Calculated properties

[ωB97M-V/SMD//B3LYP-D4] aqueous Ge-O scission with H2O2 as the etching species (no O-O cleavage, GeCl3-OGeH3 cluster for GeO2), 1 M etchant, 3 more waters treated explicitly, associative channel (remark: this method missed its lab check): Gibbs free energy of the reactant complex relative to the separated reactants at 25 °C = 31.2 kJ mol⁻¹, Gibbs free energy of the first transition state (Ge-O bond formation) relative to the separated reactants at 25 °C = 48.2 kJ mol⁻¹, G(first intermediate, adduct) − G(separated reactants) at 25 °C = 31.4 kJ mol⁻¹, Gibbs energy ΔG of transition state 2 (transfer of hydrogen) relative to the infinitely separated reactants at 25 °C = 49.1 kJ mol⁻¹, relative Gibbs energy of the adduct INT2 (25 °C, separated reactants as zero) = 40.9 kJ mol⁻¹, relative Gibbs energy of the third transition state (hydrogen transfer, 25 °C, separated reactants = 0) = 47.2 kJ mol⁻¹
[DLPNO-CCSD(T)/CBS//B3LYP-D4 plus ωB97M-V/SMD solvation] scission of the Al-N bond in [Al(OH)3-NH2]⁻ (a model cluster for AlN in alkaline media) by HF2⁻ in aqueous solution, 3 additional explicit waters, etchant concentration 1 mol/L, via initial coordination of the entering group to the metal (remark: this method missed its lab check; continuum solvation is poor at so high a charge; includes the metal's uptake of water; the metal may hold too few waters): Gibbs free energy of the reactant complex relative to the separated reactants at 25 °C = -24.9 kJ mol⁻¹, Gibbs free energy of the first transition state (Al-F bond formation) relative to the separated reactants at 25 °C = -10.2 kJ mol⁻¹, relative Gibbs energy ΔG of the intermediate (bond uncleaved, incoming non-water group bound to the metal, 25 °C, separated reactants as zero) = -70.4 kJ mol⁻¹, Gibbs free energy of TS2 (Al–N bond cleavage) relative to the separated reactants at 25 °C = -64.6 kJ mol⁻¹, relative Gibbs energy of the post-reaction complex (25 °C, separated reactants as zero) = -76.1 kJ mol⁻¹
[r2SCAN-D4/SMD//B3LYP-D4] aqueous cleavage of the Si-F bond of Si(OSiH3)2(OH)-F (a cluster model of fluorinated SiO2) by water, 3 additional explicit water molecules, pure water, associative mechanism (remark: this method missed its lab check): Gibbs free energy of the reactant complex relative to the separated reactants at 25 °C = 9.7 kJ mol⁻¹, Gibbs free energy of the first transition state (Si-O bond formation) relative to the separated reactants at 25 °C = 37.6 kJ mol⁻¹, G(first intermediate, adduct) − G(separated reactants) at 25 °C = 27.0 kJ mol⁻¹, ΔG(TS2, 3 H transfers) vs. separated reactants at 25 °C = 42.7 kJ mol⁻¹, relative Gibbs energy of the adduct INT2 (25 °C, separated reactants as zero) = 41.3 kJ mol⁻¹, relative Gibbs energy of transition state 3 (Si-F cleavage and 2 H transfers, separated reactants = 0, 25 °C) = 54.8 kJ mol⁻¹
[ωB97M-V/SMD//B3LYP-D4] aqueous cleavage of the Ge-S bond of Ge(OH)3-SGeH3 (a cluster model of sulfur-passivated germanium) by HF, 1 M etchant, 3 more waters treated explicitly, associative channel (remark: this method missed its lab check): Gibbs free energy of the reactant complex relative to the separated reactants at 25 °C = 28.8 kJ mol⁻¹, Gibbs free energy of the first transition state (Ge-F bond formation) relative to the separated reactants at 25 °C = 68.8 kJ mol⁻¹, G(adduct intermediate) − G(separated reactants) at 25 °C = 11.5 kJ mol⁻¹, Gibbs free energy of TS2 (Ge–S bond cleavage with 2 H transfers) relative to the separated reactants at 25 °C = 79.9 kJ mol⁻¹, relative Gibbs energy of the post-reaction complex (25 °C, separated reactants as zero) = 31.3 kJ mol⁻¹
[ωB97M-V/C-PCM//B3LYP-D4] the aqueous cleavage of the Si-H bond of SiH3-H by HF, 3 further explicit waters, etchant at 1 mol/L, associative path (remark: this method missed its lab check): Gibbs free energy of the reactant complex relative to the separated reactants at 25 °C = 28.7 kJ mol⁻¹, G(adduct intermediate) − G(separated reactants) at 25 °C = 94.6 kJ mol⁻¹, relative Gibbs energy of the post-reaction complex (25 °C, separated reactants as zero) = -49.4 kJ mol⁻¹
[ωB97M-V/SMD//B3LYP-D4] Si-H scission by NH3 (aq., Si(SiH3)3-H cluster for Si), direct reaction in 1 M etchant without forming an adduct, 3 extra explicit solvent waters (remark: this method missed its lab check): Gibbs free energy of the reactant complex relative to the separated reactants at 25 °C = 32.2 kJ mol⁻¹, Gibbs energy at 25 °C of transition state 1 (Si–N formation with Si–H scission) with respect to the infinitely separated reactants = 161.5 kJ mol⁻¹, intermediate free energy referenced to the free reactants (bond broken, entering group bonded to the centre, 25 °C) = 159.3 kJ mol⁻¹, relative Gibbs energy of the post-reaction complex (25 °C, separated reactants as zero) = 25.2 kJ mol⁻¹
[ωB97M-V/C-PCM//B3LYP-D4] Si–N bond cleavage in Si(CH3)3-NHSiH3 (a cluster model of SiCN) by H3PO4 in aqueous solution, direct reaction in 1 M etchant without forming an adduct, 3 extra explicit solvent waters (remark: this method missed its lab check): Gibbs free energy of the reactant complex relative to the separated reactants at 25 °C = 18.0 kJ mol⁻¹, G(TS) − G(separated reactants) at 25 °C for forming Si-O and breaking Si-N = 60.9 kJ mol⁻¹, relative Gibbs energy of the post-reaction complex (25 °C, separated reactants as zero) = -34.9 kJ mol⁻¹
[ωB97M-V/C-PCM//B3LYP-D4] wet-chemical step in which aqueous OH⁻ breaks the Si-F bond on post-halogen-etch silicon (modeled as the cluster SiH2(SiH3)-F), 1 M etchant, 3 more waters treated explicitly, associative channel (remark: this method missed its lab check): Gibbs free energy of the reactant complex relative to the separated reactants at 25 °C = 40.7 kJ mol⁻¹, G(adduct intermediate) − G(separated reactants) at 25 °C = -25.4 kJ mol⁻¹, Gibbs free energy of TS2 (Si–F bond cleavage) relative to the separated reactants at 25 °C = -13.6 kJ mol⁻¹, relative Gibbs energy of the post-reaction complex (25 °C, separated reactants as zero) = -30.6 kJ mol⁻¹
[ωB97M-V/C-PCM//B3LYP-D4] reaction in which OH⁻, accompanied by N(CH3)4⁺, splits the Si–N bond of the silicon nitride model fragment Si(NHSiH3)2(OH)-NHSiH3 in an aqueous medium, 3 extra explicit H2O, [preassociated etchant] = 1 M, associative mechanism (remark: this method missed its lab check): Gibbs free energy of the reactant complex relative to the separated reactants at 25 °C = -18.8 kJ mol⁻¹, Gibbs free energy of the first transition state (Si-O bond formation) relative to the separated reactants at 25 °C = 32.7 kJ mol⁻¹, G(first intermediate, adduct) − G(separated reactants) at 25 °C = 4.9 kJ mol⁻¹, Gibbs energy ΔG of transition state 2 (transfer of hydrogen) relative to the infinitely separated reactants at 25 °C = 44.5 kJ mol⁻¹, relative Gibbs energy of the adduct INT2 (25 °C, separated reactants as zero) = 40.3 kJ mol⁻¹, relative Gibbs energy of the post-reaction complex (25 °C, separated reactants as zero) = -45.2 kJ mol⁻¹
[LC-ωPBE-D3(BJ)/SMD//B3LYP-D4] HCl-mediated splitting of the Zr–O bond in the Zr(OH)3-OSi(OH)3 cluster model of zirconium silicate in aqueous media, 3 additional explicit water molecules, 1 M preassociated etchant, incoming ligand binds to the metal first (remark: this method missed its lab check; includes the metal's uptake of water; the metal may hold too few waters; forms with a further bridge, which can be much lower, were left out): Gibbs free energy of the reactant complex relative to the separated reactants at 25 °C = -73.7 kJ mol⁻¹, Gibbs free energy of the first transition state (Zr-Cl bond formation) relative to the separated reactants at 25 °C = -35.6 kJ mol⁻¹, free energy of intermediate 1 (bond not yet cleaved, new ligand other than water bound to the metal) at 25 °C with respect to the separated reactants = -69.9 kJ mol⁻¹, Gibbs energy ΔG of transition state 2 (transfer of hydrogen) relative to the infinitely separated reactants at 25 °C = -34.7 kJ mol⁻¹, relative free energy of the bond-intact second intermediate bearing a new non-aqua ligand on the metal (25 °C, sum of isolated reactants set to zero) = -31.3 kJ mol⁻¹, relative Gibbs energy of the post-reaction complex (25 °C, separated reactants as zero) = -45.4 kJ mol⁻¹
[r2SCAN-D4/SMD//B3LYP-D4] Ga–O bond cleavage in Ga(OH)2(H2O)-OGa(OH)2(H2O) (Ga2O3 cluster model) by HF2⁻ and NH4⁺ in aqueous solution, 3 additional explicit water molecules, 1 M preassociated etchant, incoming ligand binds to the metal first (remark: this method missed its lab check; includes the metal's uptake of water; the metal may hold too few waters; forms with a further bridge, which can be much lower, were left out): Gibbs free energy of the reactant complex relative to the separated reactants at 25 °C = -25.0 kJ mol⁻¹, Gibbs free energy of the first transition state (Ga-F bond formation) relative to the separated reactants at 25 °C = -0.5 kJ mol⁻¹, free energy of intermediate 1 (bond not yet cleaved, new ligand other than water bound to the metal) at 25 °C with respect to the separated reactants = -28.5 kJ mol⁻¹, free energy of the second transition state (formation of the Ga–F bond) relative to the isolated reactants at 25 °C = -12.5 kJ mol⁻¹, relative free energy of the bond-intact second intermediate bearing a new non-aqua ligand on the metal (25 °C, sum of isolated reactants set to zero) = -53.7 kJ mol⁻¹, ΔG(TS3, Ga–O cleavage) vs. separated reactants at 25 °C = -23.2 kJ mol⁻¹
[PBE0-D3(BJ)/SMD//B3LYP-D4] aqueous oxidation of the Si-Si bond of Si(SiH3)(OH)2-SiH3 (a cluster model of silicon) by peracetic acid with HF, stepwise oxidation mechanism, with 3 additional explicit waters, etchant as a preformed complex at 1 M (remark: this method missed its lab check): Gibbs free energy of the reactant complex relative to the separated reactants at 25 °C = 8.2 kJ mol⁻¹, relative Gibbs energy of TS1 (Si-O bond forming and H transfer, 25 °C, separated reactants taken as zero) = 65.7 kJ mol⁻¹, G(adduct intermediate) − G(separated reactants) at 25 °C = 57.6 kJ mol⁻¹, TS2 free energy at 25 °C referenced to infinitely separated reactants (Si-O bond making, Si-Si and O-O bond breaking, 3 H transfers) = 65.5 kJ mol⁻¹, relative Gibbs energy of the post-reaction complex (25 °C, separated reactants as zero) = -517.1 kJ mol⁻¹
[LC-ωPBE-D3(BJ)/SMD//B3LYP-D4] cleavage of the Si–N bond of the silicon nitride cluster model Si(NHSiH3)2F-NHSiH3 by H3PO4 in aqueous solution, 1 M etchant, 3 more waters treated explicitly, associative channel (remark: this method missed its lab check): Gibbs free energy of the reactant complex relative to the separated reactants at 25 °C = 27.7 kJ mol⁻¹, Gibbs free energy of the first transition state (Si-O bond formation) relative to the separated reactants at 25 °C = 41.3 kJ mol⁻¹, G(first intermediate, adduct) − G(separated reactants) at 25 °C = 27.7 kJ mol⁻¹, Gibbs energy ΔG of transition state 2 (transfer of hydrogen) relative to the infinitely separated reactants at 25 °C = 33.8 kJ mol⁻¹, relative Gibbs energy of the adduct INT2 (25 °C, separated reactants as zero) = 4.9 kJ mol⁻¹, ΔG(INT3, adduct) vs. separated reactants at 25 °C = -7.1 kJ mol⁻¹
[LC-ωPBE-D3(BJ)/SMD//B3LYP-D4] Si–N scission reaction between F⁻ and a water-solvated silicon nitride cluster (Si(OH)3-NHSiH3), 1 further explicit water, etchant at 1 mol/L, associative path (remark: this method missed its lab check; with so few waters the separated reactants lie too high, so the etchant seems too reactive): Gibbs free energy of the reactant complex relative to the separated reactants at 25 °C = -9.9 kJ mol⁻¹, Gibbs free energy of the first transition state (Si-F bond formation) relative to the separated reactants at 25 °C = 13.3 kJ mol⁻¹, G(first intermediate, adduct) − G(separated reactants) at 25 °C = -4.6 kJ mol⁻¹, relative Gibbs energy of the adduct INT2 (25 °C, separated reactants as zero) = 40.1 kJ mol⁻¹, relative Gibbs energy of the post-reaction complex (25 °C, separated reactants as zero) = -16.3 kJ mol⁻¹
[DLPNO-CCSD(T)/CBS//B3LYP-D4 plus ωB97M-V/SMD solvation] cleavage of the Si–C bond in Si(CH3)2(OH)-CH3, a molecular model of low-k organosilicate glass, by the OH⁻ ion in water, direct reaction in 1 M etchant without forming an adduct, 3 extra explicit solvent waters (remark: this method missed its lab check): Gibbs free energy of the reactant complex relative to the separated reactants at 25 °C = 4.6 kJ mol⁻¹, Gibbs energy of the transition state relative to the separated reactants (Si-O forms, Si-C breaks and H transfer, 25 °C) = 145.5 kJ/mol, relative Gibbs energy of the post-reaction complex (25 °C, separated reactants as zero) = -96.5 kJ mol⁻¹
[PBE0-D3(BJ)/SMD//B3LYP-D4] HF-induced Si–O bond breaking in Si(OH)3-OAs(OH)2, a model compound for arsenic-doped oxide (AsSG), in water, 1 M etchant, 3 more waters treated explicitly, associative channel (remark: this method missed its lab check): Gibbs free energy of the reactant complex relative to the separated reactants at 25 °C = 11.4 kJ mol⁻¹, Gibbs free energy of the first transition state (Si-F bond formation) relative to the separated reactants at 25 °C = 48.9 kJ mol⁻¹, G(adduct intermediate) − G(separated reactants) at 25 °C = 33.5 kJ mol⁻¹, ΔG(TS2, Si–O cleavage + H transfer) vs. separated reactants at 25 °C = 38.7 kJ mol⁻¹, relative Gibbs energy of the post-reaction complex (25 °C, separated reactants as zero) = -7.9 kJ mol⁻¹
[r2SCAN-D4/SMD//B3LYP-D4] the aqueous cleavage of the Ge-H bond of GeH(GeH3)2-H (a cluster model of germanium) by HF2⁻ with NH4⁺, 3 further explicit waters, etchant at 1 mol/L, its parts already together, direct path with no adduct (remark: this method missed its lab check): Gibbs free energy of the reactant complex relative to the separated reactants at 25 °C = 24.1 kJ mol⁻¹, Gibbs energy of the transition state relative to the separated reactants (2 Ge-F bonds form, Ge-H breaks and H transfer, 25 °C) = 120.2 kJ/mol, relative Gibbs energy of the post-reaction complex (25 °C, separated reactants as zero) = 23.7 kJ mol⁻¹
[r2SCAN-D4/SMD//B3LYP-D4] aqueous Hf-O scission with H2O2 as the etching species (no O-O cleavage, Hf(OH)3-OHf(OH)3 cluster for HfO2), 3 additional explicit waters, etchant concentration 1 mol/L, via initial coordination of the entering group to the metal (remark: this method missed its lab check; includes the metal's uptake of water; the metal may hold too few waters; forms with a further bridge, which can be much lower, were left out): Gibbs free energy of the reactant complex relative to the separated reactants at 25 °C = -60.5 kJ mol⁻¹, Gibbs free energy of the first transition state (Hf-O bond formation) relative to the separated reactants at 25 °C = -43.7 kJ mol⁻¹, free energy of intermediate 1 (bond not yet cleaved, new ligand other than water bound to the metal) at 25 °C with respect to the separated reactants = -76.0 kJ mol⁻¹, Gibbs energy ΔG of transition state 2 (transfer of hydrogen) relative to the infinitely separated reactants at 25 °C = -78.6 kJ mol⁻¹, relative free energy of the bond-intact second intermediate bearing a new non-aqua ligand on the metal (25 °C, sum of isolated reactants set to zero) = -89.7 kJ mol⁻¹, relative Gibbs energy of transition state 3 (Hf-O formation and 2 H transfers, separated reactants = 0, 25 °C) = -77.2 kJ mol⁻¹
[PBE0-D3(BJ)/SMD//B3LYP-D4] aqueous In-N bond-breaking reaction between H3PO4 and the [In(OH)3-NH2]⁻ cluster model of InN in caustic solution, 3 additional explicit waters, etchant concentration 1 mol/L, via initial coordination of the entering group to the metal (remark: this method missed its lab check; includes the metal's uptake of water; the metal may hold too few waters): Gibbs free energy of the reactant complex relative to the separated reactants at 25 °C = -124.0 kJ mol⁻¹, Gibbs free energy of the first transition state (In-O bond formation) relative to the separated reactants at 25 °C = -108.8 kJ mol⁻¹, relative Gibbs energy ΔG of the intermediate (bond uncleaved, incoming non-water group bound to the metal, 25 °C, separated reactants as zero) = -137.5 kJ mol⁻¹, Gibbs free energy of TS2 (In–N bond cleavage) relative to the separated reactants at 25 °C = -89.3 kJ mol⁻¹, relative Gibbs energy of the post-reaction complex (25 °C, separated reactants as zero) = -115.8 kJ mol⁻¹
[ωB97M-V/SMD//B3LYP-D4] aqueous cleavage of the Sn-O bond of Sn(CH3)(OH)2-OSn(OH)2CH3 (a cluster model of a tin-oxo resist) by H2O2 (keeping its O-O bond), 3 additional explicit waters, etchant concentration 1 mol/L, via initial coordination of the entering group to the metal (remark: this method missed its lab check; includes the metal's uptake of water; the metal may hold too few waters; forms with a further bridge, which can be much lower, were left out): Gibbs free energy of the reactant complex relative to the separated reactants at 25 °C = -4.2 kJ mol⁻¹, ΔG(separated reactants → TS1) for Sn-O formation with 2 H transfers at 25 °C = 7.6 kJ mol⁻¹, free energy of intermediate 1 (bond not yet cleaved, new ligand other than water bound to the metal) at 25 °C with respect to the separated reactants = -8.1 kJ mol⁻¹, ΔG(TS2, 2 H transfers) vs. separated reactants at 25 °C = 21.4 kJ mol⁻¹, relative free energy of the bond-intact second intermediate bearing a new non-aqua ligand on the metal (25 °C, sum of isolated reactants set to zero) = 0.1 kJ mol⁻¹, ΔG(TS3, Sn–O cleavage) vs. separated reactants at 25 °C = 16.3 kJ mol⁻¹
[DLPNO-CCSD(T)/CBS//B3LYP-D4 plus ωB97M-V/SMD solvation] aqueous cleavage of the B-O bond of B(OH)2-OPO(OH)2 (a cluster model of borophosphosilicate glass) by OH⁻, 1 M etchant, 3 more waters treated explicitly, associative channel (remark: this method missed its lab check): Gibbs free energy of the reactant complex relative to the separated reactants at 25 °C = -86.0 kJ mol⁻¹, Gibbs free energy of the first transition state (B-O bond formation) relative to the separated reactants at 25 °C = -60.9 kJ mol⁻¹, G(first intermediate, adduct) − G(separated reactants) at 25 °C = -69.5 kJ mol⁻¹, relative Gibbs energy of the adduct INT2 (25 °C, separated reactants as zero) = -76.7 kJ mol⁻¹, ΔG(TS3, B–O cleavage) vs. separated reactants at 25 °C = -59.4 kJ mol⁻¹, relative Gibbs energy of the post-reaction complex (25 °C, separated reactants as zero) = -100.1 kJ mol⁻¹
[LC-ωPBE-D3(BJ)/SMD//B3LYP-D4] Ge–O bond scission in GeCl(OH)2-OGeH3, a molecular model of GeO2, via acidic hydrolysis with H3O⁺ in water, 1 M etchant, 3 more waters treated explicitly, associative channel (remark: this method missed its lab check): Gibbs free energy of the reactant complex relative to the separated reactants at 25 °C = 29.3 kJ mol⁻¹, relative Gibbs energy of TS1 (Ge-O bond forming and H transfer, 25 °C, separated reactants taken as zero) = 51.2 kJ mol⁻¹, G(first intermediate, adduct) − G(separated reactants) at 25 °C = 39.0 kJ mol⁻¹, Gibbs energy ΔG of transition state 2 (transfer of hydrogen) relative to the infinitely separated reactants at 25 °C = 40.1 kJ mol⁻¹, relative Gibbs energy of the adduct INT2 (25 °C, separated reactants as zero) = 42.2 kJ mol⁻¹, ΔG(TS3, Ge–O cleavage) vs. separated reactants at 25 °C = 58.0 kJ mol⁻¹
[PBE0-D3(BJ)/SMD//B3LYP-D4] aqueous-phase hydrolysis of the Ti-O linkage by water in the Ti(OH)2F-OTi(OH)3 cluster representing TiO2, pure-water hydrolysis, 3 explicit water molecules added (remark: this method missed its lab check; includes the metal's uptake of water; the metal may hold too few waters; forms with a further bridge, which can be much lower, were left out): Gibbs free energy of the reactant complex relative to the separated reactants at 25 °C = -5.0 kJ mol⁻¹, activation free energy ΔG‡ for breaking the Ti-O bond at 25 °C (referenced to infinitely separated reactants) = 35.9 kJ mol⁻¹, relative Gibbs energy of the post-reaction complex (25 °C, separated reactants as zero) = 22.5 kJ mol⁻¹
[r2SCAN-D4/SMD//B3LYP-D4] cleavage of the Si–O bond in Si(CH3)(OH)2-OSi(OH)3, a molecular model of low-k organosilicate glass, by the HF2⁻ ion in water, 1 M etchant, 3 more waters treated explicitly, associative channel (remark: this method missed its lab check): Gibbs free energy of the reactant complex relative to the separated reactants at 25 °C = -16.3 kJ mol⁻¹, relative Gibbs energy of TS1 (Si-F bond forming and H transfer, 25 °C, separated reactants taken as zero) = 33.1 kJ mol⁻¹, G(first intermediate, adduct) − G(separated reactants) at 25 °C = 30.6 kJ mol⁻¹, relative Gibbs energy of the adduct INT2 (25 °C, separated reactants as zero) = 32.3 kJ mol⁻¹, ΔG(TS3, Si–O cleavage) vs. separated reactants at 25 °C = 36.7 kJ mol⁻¹, relative Gibbs energy of the post-reaction complex (25 °C, separated reactants as zero) = -11.9 kJ mol⁻¹
[DLPNO-CCSD(T)/CBS//B3LYP-D4 plus ωB97M-V/SMD solvation] the aqueous cleavage of the Ge-Ge bond of GeH2(GeH3)-GeH3 (a cluster model of germanium) by HF, 3 further explicit waters, etchant at 1 mol/L, direct path with no adduct (remark: this method missed its lab check): Gibbs free energy of the reactant complex relative to the separated reactants at 25 °C = 27.2 kJ mol⁻¹, free-energy barrier from the separated reactants for Ge–F bond formation and Ge–Ge bond cleavage with 4 hydrogen transfers at 25 °C = 179.1 kJ mol⁻¹, relative Gibbs energy of the post-reaction complex (25 °C, separated reactants as zero) = 41.9 kJ mol⁻¹
[LC-ωPBE-D3(BJ)/SMD//B3LYP-D4] aqueous oxidation of the Si-Si bond of SiH2(OH)-Si(GeH3)3 (a cluster model of SiGe) by HO2⁻, 3 extra explicit H2O, [etchant] = 1 M, multistep oxidation pathway (remark: this method missed its lab check): Gibbs free energy of the reactant complex relative to the separated reactants at 25 °C = -9.8 kJ mol⁻¹, Gibbs free energy of the first transition state (Si-O bond formation) relative to the separated reactants at 25 °C = 25.7 kJ mol⁻¹, G(adduct intermediate) − G(separated reactants) at 25 °C = 1.5 kJ mol⁻¹, Gibbs free energy of TS2 (Si–O formation, Si–Si and O–O cleavage, H transfer) relative to the separated reactants at 25 °C = 35.3 kJ mol⁻¹, relative Gibbs energy of the post-reaction complex (25 °C, separated reactants as zero) = -503.7 kJ mol⁻¹
[ωB97M-V/C-PCM//B3LYP-D4] Ge–Ge scission by HCl in aqueous media (germanium modeled as the GeH2(GeH3)–GeH3 cluster), 1 M pre-complexed etchant, +3 explicit H2O, direct reaction, no adduct formed (remark: this method missed its lab check): Gibbs free energy of the reactant complex relative to the separated reactants at 25 °C = 54.6 kJ mol⁻¹, free-energy barrier from the separated reactants for Ge–Cl bond formation and Ge–Ge bond cleavage with 2 hydrogen transfers at 25 °C = 152.2 kJ mol⁻¹, relative Gibbs energy of the post-reaction complex (25 °C, separated reactants as zero) = 20.2 kJ mol⁻¹
[PBE0-D3(BJ)/SMD//B3LYP-D4] aqueous cleavage of the Si-Cl bond of Si(OSiH3)3-Cl (a cluster model of SiO2 with leftover Cl) by F⁻, 1 M etchant, 3 more waters treated explicitly, associative channel (remark: this method missed its lab check): Gibbs free energy of the reactant complex relative to the separated reactants at 25 °C = 44.2 kJ mol⁻¹, G(adduct intermediate) − G(separated reactants) at 25 °C = 8.4 kJ mol⁻¹, Gibbs free energy of TS2 (Si–Cl bond cleavage) relative to the separated reactants at 25 °C = 19.3 kJ mol⁻¹, relative Gibbs energy of the post-reaction complex (25 °C, separated reactants as zero) = -39.9 kJ mol⁻¹
[ωB97M-V/SMD//B3LYP-D4] F⁻-induced Si–N scission of Si(OSiH3)(NH2)2-NHSiH3 (SiON cluster model) in water, 1 M etchant, 3 more waters treated explicitly, associative channel (remark: this method missed its lab check): Gibbs free energy of the reactant complex relative to the separated reactants at 25 °C = 26.7 kJ mol⁻¹, Gibbs free energy of the first transition state (Si-F bond formation) relative to the separated reactants at 25 °C = 51.1 kJ mol⁻¹, G(first intermediate, adduct) − G(separated reactants) at 25 °C = 27.0 kJ mol⁻¹, relative Gibbs energy of the adduct INT2 (25 °C, separated reactants as zero) = 69.9 kJ mol⁻¹, ΔG(TS3, Si–N cleavage) vs. separated reactants at 25 °C = 75.7 kJ mol⁻¹, relative Gibbs energy of the post-reaction complex (25 °C, separated reactants as zero) = 9.9 kJ mol⁻¹
[ωB97M-V/C-PCM//B3LYP-D4] the aqueous cleavage of the Ge-O bond of Ge(GeH3)3-OGeH3 (a cluster model of germanium's native oxide) by OH⁻, 3 further explicit waters, etchant at 1 mol/L, associative path (remark: this method missed its lab check): Gibbs free energy of the reactant complex relative to the separated reactants at 25 °C = 37.5 kJ mol⁻¹, relative Gibbs energy of TS1 (Ge-O bond forming and H transfer, 25 °C, separated reactants taken as zero) = 28.7 kJ mol⁻¹, G(adduct intermediate) − G(separated reactants) at 25 °C = 27.9 kJ mol⁻¹, relative Gibbs energy of the post-reaction complex (25 °C, separated reactants as zero) = 12.5 kJ mol⁻¹
[r2SCAN-D4/SMD//B3LYP-D4] the aqueous cleavage of the Si-N bond of Si(NH2)3-NHSiH3 (a cluster model of silicon nitride) by HCl, 3 further explicit waters, etchant at 1 mol/L, its parts already together, associative path (remark: this method missed its lab check): Gibbs free energy of the reactant complex relative to the separated reactants at 25 °C = -31.0 kJ mol⁻¹, Gibbs free energy of the first transition state (Si-Cl bond formation) relative to the separated reactants at 25 °C = 37.6 kJ mol⁻¹, G(adduct intermediate) − G(separated reactants) at 25 °C = 29.3 kJ mol⁻¹, Gibbs free energy of TS2 (Si–N bond cleavage) relative to the separated reactants at 25 °C = 38.4 kJ mol⁻¹, relative Gibbs energy of the post-reaction complex (25 °C, separated reactants as zero) = -40.7 kJ mol⁻¹
[LC-ωPBE-D3(BJ)/SMD//B3LYP-D4] the aqueous cleavage of the Mo-O bond of MoO2(OH)-OMoO2OH (a cluster model of MoO3) by HBr, 3 further explicit waters, etchant at 1 mol/L, its parts already together, a path on which the metal first binds the new group (remark: this method missed its lab check; includes the metal's uptake of water; the metal may hold too few waters; forms with a further bridge, which can be much lower, were left out): Gibbs free energy of the reactant complex relative to the separated reactants at 25 °C = 3.7 kJ mol⁻¹, Gibbs free energy of the first transition state (Mo-Br bond formation) relative to the separated reactants at 25 °C = 24.2 kJ mol⁻¹, relative Gibbs energy ΔG of the intermediate (bond uncleaved, incoming non-water group bound to the metal, 25 °C, separated reactants as zero) = 19.6 kJ mol⁻¹, relative Gibbs energy of the post-reaction complex (25 °C, separated reactants as zero) = 34.2 kJ mol⁻¹